NbNiSn (110) surface [#216], 6.3 Å thin film by MACE-MPA-0 (machine-learned potential) -> surface energy 1.62 J/m2
Hf5Rh4Ru (110) surface [#123], 9.3 Å thin film by PET-MAD-S 1.6 (machine-learned potential) -> surface energy 1.83 J/m2
AuIn2SbSn2 (11-20) surface [#166], 10.7 Å thin film by TM (remark: doubtful: it includes the strain energy of another functional's geometry) -> surface energy 0.50 J/m2
AuBa2P (11-20) surface [#160], 9.1 Å thin film by hybrid DFT (HSE06) -> surface energy 0.41 J/m2
TaSn2 [Fddd], (100) surface, 8.4 Å film by r2SCAN+D3(BJ)-ATM -> surface energy 1.63 J/m2
BiLi9Sb2 (001) surface [#71], 6.9 Å thin film by DFT (LDA) (remark: doubtful: it includes the strain energy of another functional's geometry) -> surface energy 0.67 J/m2
CaCo4LaP4 (101) surface [#123], 14.2 Å thin film by DFT (PBEsol) -> surface energy 1.42 J/m2
AgBaSi (11-20) surface [#194], 8.7 Å thin film by PET-OMAD-S (machine-learned potential) -> surface energy 0.76 J/m2
Hf5Sb2Sn (101) surface [#140], 10.0 Å thin film by DFT (PBEsol) -> surface energy 1.41 J/m2
Pd2Sn (10-10) surface [#189], 19.2 Å thin film by DFT (PBEsol) -> surface energy 1.47 J/m2
Ag3AsS4 (silver thioarsenate) [#31], (100) surface plane, 15.5 Å thin film by DFT (r2SCAN) -> surface energy 0.31 J/m2
omega-phase titanium (10-11) surface, 11.4 Å thin film by SevenNet-l3i5 (machine-learned potential) (remark: doubtful) -> surface energy 0.95 J/m2 [expt.: Ti (P63/mmc): mean surface energy 1.7 J/m²]
Cu3Ni (100) surface [#139], 5.3 Å thin film by WC (remark: doubtful: it includes the strain energy of another functional's geometry) -> surface energy 2.38 J/m2
KLiTe2Zn (100) surface [#12], 12.0 Å thin film by optB86b-vdW (remark: doubtful: it includes the strain energy of another functional's geometry) -> surface energy 0.43 J/m2
AgCuGa4 (101) surface [#123], 13.7 Å thin film by DFT (PBEsol) (remark: doubtful: the cells may differ in a second way, such as a distortion that only some of them made, so their differences needn't come from the stated change) -> surface energy 0.88 J/m2
Al2LuNi (001) surface [#63], 10.2 Å thin film by r2SCAN+rVV10 -> surface energy 2.17 J/m2
ZnSe (zinc(II) selenide) [#136], (101) surface plane, 10.4 Å thin film by DFT (LDA) (remark: doubtful: it includes the strain energy of another functional's geometry) -> surface energy 0.57 J/m2 [expt.: ZnSe (F-43m): surface energy 0.6 J/m² ((110) face, fracture energy, fracture experiments)]
Na2O4RbSb (100) surface [#121], 11.9 Å thin film by DFT (PBEsol) -> surface energy 0.49 J/m2
IS4Ti2Y (101) surface [#123], 4.1 Å thin film by DFT (r2SCAN) -> surface energy 0.30 J/m2
AlHf4P (101) surface [#124], 8.2 Å thin film by r2SCAN+SOC (remark: doubtful: it includes the strain energy of another functional's geometry) -> surface energy 2.07 J/m2
Al5BaZn2 (100) surface [#71], 6.3 Å thin film by DFT (r2SCAN) -> surface energy 0.72 J/m2
Ta5W (101) surface [#123], 12.4 Å thin film by EAM (force field) -> surface energy 2.48 J/m2
Ti3Al (trititanium aluminide) [#139], (100) surface plane, 3.9 Å thin film by DFT (LDA) (remark: doubtful: it includes the strain energy of another functional's geometry) -> surface energy 1.96 J/m2
NbSbTi2 (110) surface [#123], 9.7 Å thin film by r2SCAN+SOC -> surface energy 1.43 J/m2